At the r²SCAN+rVV10 level, Ba2ZnHfS5 (space group Cmc2_1, no. 36) shows a bulk modulus of 52 GPa.